First-principles data

Task: estimate the r²SCAN+rVV10 result for CsHgBr₃ (Pm-3m).
Answer: shear modulus 11.7 GPa, Young's modulus (Y) 31.1 GPa, Poisson ratio 0.33, calculated density 5.57 g/cm^3, inverse volume compressibility 31.0 GPa and AU 0.14